Q: What does scalar-relativistic r2SCAN give for a two-atom system of uncharged I and Os in free space (positive sign corresponds to δ+ on Os, lowest electronic state obtained)?
A: The dipole moment (0.9 Å apart) is -4.22 D, the dipole moment (1 Å apart) is -3.13 D, the dipole moment (1.1 Å apart) is -1.93 D, the dipole moment (1.2 Å apart) is -2.06 D, the dipole moment (1.3 Å apart) is -1.31 D and the dipole moment (1.4 Å apart) is -0.64 D.

Q: What does ωB97M-V without VV10//ωB97X-D3(BJ) give for gaseous SnCl4(PMe3) (name: tetrachloro(trimethylphosphine)tin)?
A: The dipole moment is 8.31 D.

Q: What does PBE0-D3(BJ) give for gaseous Hf(NH2)(NMe2)3?
A: The dipole moment is 0.41 D, the HOMO energy is -5.83 eV, the computed HOMO-LUMO gap is 5.49 eV, the zero-point energy is 703.1 kJ/mol, the standard entropy at 298 K is 585 J/(mol K) and the harmonic wavenumber of the strongest infrared band is 2964 cm-1.

Task: estimate the scalar-relativistic r2SCAN result for an isolated pair of neutral Cl and Sr atoms (lowest electronic state found, positive if the Sr end is positive).
Answer: dipole moment (1.8 Å apart) 1.67 D, dipole moment (2 Å apart) 2.15 D and dipole moment (2.2 Å apart) 2.83 D

Task: estimate the PBE0-D3(BJ) result for gaseous SiFI3.
Answer: dipole moment 0.90 D, HOMO energy -7.80 eV, computed HOMO-LUMO gap 5.58 eV, zero-point energy 16.0 kJ/mol and standard entropy at 298 K 388 J/(mol K)

Task: estimate the PBE0-D3(BJ) result for gaseous SH2.
Answer: dipole moment 1.01 D, HOMO energy -7.55 eV, computed HOMO-LUMO gap 7.19 eV, zero-point energy 39.9 kJ/mol and standard entropy at 298 K 206 J/(mol K)

Q: What does ωB97M-V without VV10//ωB97X-D3(BJ) give for gaseous InS (name: indium monosulfide)?
A: The dipole moment is 4.34 D.

Q: What does scalar-relativistic r2SCAN give for a two-atom system of uncharged B and Ge in free space (positive sign corresponds to δ+ on Ge, lowest electronic state obtained)?
A: The dipole moment (0.8 Å apart) is 1.07 D, the dipole moment (0.9 Å apart) is 1.18 D, the dipole moment (1 Å apart) is 1.19 D, the dipole moment (1.1 Å apart) is 1.11 D, the dipole moment (1.2 Å apart) is 0.52 D and the dipole moment (1.3 Å apart) is 0.34 D.

Task: estimate the PBE0-D3(BJ) result for gaseous BH2Ph.
Answer: dipole moment 1.73 D, HOMO energy -7.58 eV, computed HOMO-LUMO gap 5.56 eV, zero-point energy 293.7 kJ/mol, standard entropy at 298 K 313 J/(mol K) and harmonic wavenumber of the strongest infrared band 2571 cm-1

Task: estimate the ωB97M-V without VV10//ωB97X-D3(BJ) result for gaseous VO(OMe)3 (name: trimethoxooxovanadium).
Answer: dipole moment 0.75 D

Task: estimate the scalar-relativistic r2SCAN result for an isolated pair of neutral Ca and Sc atoms (lowest electronic state found, positive if the Sc end is positive).
Answer: dipole moment (1.1 Å apart) 0.23 D, dipole moment (1.2 Å apart) 0.14 D, dipole moment (1.3 Å apart) -0.07 D, dipole moment (1.4 Å apart) -0.32 D, dipole moment (1.5 Å apart) -0.58 D and dipole moment (1.6 Å apart) -0.82 D

Q: What does PBE0-D3(BJ) give for gaseous Ru(CO)4?
A: The dipole moment is 0.99 D, the HOMO energy is -6.85 eV, the computed HOMO-LUMO gap is 3.72 eV, the zero-point energy is 86.2 kJ/mol and the standard entropy at 298 K is 409 J/(mol K).

Task: estimate the ωB97X-V result for gaseous RuO3(N(SiH3)2)(OH) (remark: a species has a lower, rearranged form).
Answer: dipole moment 1.85 D

Task: estimate the scalar-relativistic r2SCAN result for a two-atom system of uncharged Mn and Tc in free space (positive sign corresponds to δ+ on Tc, lowest electronic state obtained).
Answer: dipole moment (0.25 Å apart) -0.73 D, dipole moment (0.3 Å apart) 3.25 D, dipole moment (0.35 Å apart) 1.82 D, dipole moment (0.4 Å apart) 0.40 D, dipole moment (0.45 Å apart) -0.74 D and dipole moment (0.5 Å apart) 0.30 D

Task: estimate the PBE0-D3(BJ) result for gaseous NbO(NEtMe)3.
Answer: dipole moment 3.37 D, HOMO energy -5.75 eV, computed HOMO-LUMO gap 5.44 eV, zero-point energy 876.4 kJ/mol, standard entropy at 298 K 609 J/(mol K) and harmonic wavenumber of the strongest infrared band 2986 cm-1

Task: estimate the scalar-relativistic r2SCAN result for an isolated pair of neutral Na and Ga atoms (lowest electronic state found, positive if the Ga end is positive).
Answer: dipole moment (0.45 Å apart) 1.06 D, dipole moment (0.5 Å apart) 0.52 D, dipole moment (0.6 Å apart) -1.61 D, dipole moment (0.7 Å apart) 0.84 D, dipole moment (0.8 Å apart) -3.64 D and dipole moment (0.9 Å apart) -3.88 D

Task: estimate the ωB97M-V without VV10//ωB97X-D3(BJ) result for gaseous POI (name: iodooxophosphorus).
Answer: dipole moment 1.84 D

Q: What does scalar-relativistic r2SCAN give for an isolated pair of neutral Cu and W atoms (lowest electronic state found, positive if the W end is positive)?
A: The dipole moment (0.8 Å apart) is 3.13 D, the dipole moment (0.9 Å apart) is 3.19 D, the dipole moment (1 Å apart) is 3.11 D, the dipole moment (1.1 Å apart) is 2.10 D, the dipole moment (1.2 Å apart) is 2.09 D and the dipole moment (1.3 Å apart) is 2.05 D.

Q: What does ωB97X-D3(BJ) give for gaseous WCl4I?
A: The dipole moment is 0.39 D.

Q: What does rev-vdW-DF2 give for gaseous Sn(C6H11)3Cl (C6H11 has SMILES [CH-]1CCCCC1) (from the crystal with space group P21/c, 4 formula units per primitive cell)?
A: The dipole moment is 3.62 D, the mean Sn-Cl bond length is 2.400 Å and the mean Sn-C bond length is 2.186 Å.

Q: What does ωB97M-V without VV10//ωB97X-D3(BJ) give for gaseous Mg(SH)2 (name: bis(sulfanyl)magnesium)?
A: The dipole moment is 0.68 D.

Q: What does ωB97M-V without VV10//ωB97X-D3(BJ) give for gaseous Hf(SiH3)Cl3 (name: trichloro(silyl)hafnium)?
A: The dipole moment is 0.59 D.

Q: What does PBE0-D3(BJ) give for gaseous SnH3(SiMe3)?
A: The dipole moment is 1.92 D, the HOMO energy is -7.20 eV, the computed HOMO-LUMO gap is 6.84 eV, the zero-point energy is 343.9 kJ/mol, the standard entropy at 298 K is 415 J/(mol K) and the harmonic wavenumber of the strongest infrared band is 1907 cm-1.

Task: estimate the ωB97M-V without VV10//ωB97X-D3(BJ) result for gaseous Ir(OH) (name: hydroxoiridium).
Answer: dipole moment 2.07 D